{"formula": "GaAsSiS", "sg": "P3m1", "xc": "r²SCAN+D3(BJ)", "ΔH_f [eV per atom]": -0.4}
{"formula": "CuLaSr", "sg": "Cmcm", "xc": "r2SCAN", "ΔH_f [eV per atom]": -0.1}
{"formula": "MoNb4C2N3", "sg": "P-6m2", "xc": "HSE06", "ΔH_f [eV per atom]": -0.9}
{"formula": "Ir2LaBaGe6", "sg": "Amm2", "xc": "LDA", "ΔH_f [eV per atom]": -0.7}